Calculations on Mo2Pt in R32, rhombohedral with optB86b-vdW (remark: doubtful: it includes the strain energy of another functional's geometry) yield a formation energy per atom of -0.13 eV/atom.
Calculations on bismuth sulphide in R-3m, rhombohedral ((0001) plane strained biaxially by +0.75%) with rev-vdW-DF2 (remark: without LO-TO splitting) yield a highest optical phonon frequency at Γ of 254 1/cm.